Computed values

CaGdCuTeSe₂ (Cmcm, No. 63) was studied in r²SCAN+rVV10 shifted to the HSE06 gap, where its calculated onset above band gap equals 0.77 eV, its onset of direct absorption at 10 per μm equals 2.95 eV, its direct absorption at 589 nm equals 0.57 per μm and its efficiency of an ideal solar cell 0.5 μm thick by direct absorption equals 16.4 %.